Compound & Space group & System & Theory & Remark & net magnetic moment μ [μ_B/atom] \\
\hline
iron(II) sulfide & F-43m & - & PBE & - & 0.27 \\
Co1 Mo6 Pt1 & Pm-3 & - & PBEsol & - & 0.20 \\
MnP-type cobalt arsenide & - & -3% equibiaxial strain in (001) & PW91 & - & 0.15 \\
Ni1 O6 Ti2 Zn1 & R3 & - & PBEsol & - & 0.20 \\
GdFe2Ge2 & I4/mmm & - & r2SCAN & doubtful & 2.35 \\
VPdGa & Amm2 & - & PBE & - & 0.00 \\
Al1 Fe1 Mn1 Sb1 & P2_1 & - & PBE & - & 0.82 \\
VS2 & - & sheet & PBE & - & 0.32 \\
S1 Se5 V2 Zr1 & P3m1 & -1.2% equibiaxial strain in (0001) & PBE+D3(BJ) & - & 0.20 \\
Fe2 Ni1 Pt2 & I4mm & - & vdW-DF-cx & - & 1.35 \\
Ag1 Li1 Ni3 O8 Sb1 & R3m & - & r2SCAN & - & 0.21 \\
Co2ReGa & Fm-3m & - & PBEsol & - & 0.90 \\
Cu2 Rh1 & I4/mmm & - & PBE & doubtful & 0.08 \\
Ba2FeTaO6 & P4/mmm & -3% biaxial strain in the (001) plane, other dimensions held & PBE & not the ground state & 0.38 \\
Mn1 O6 Rb1 V1 & Imma & +2.25% equibiaxial strain in (100) & r2SCAN & - & 0.11 \\
Ca1 Cr1 La2 O6 & R-3 & - & PBE & - & 0.20 \\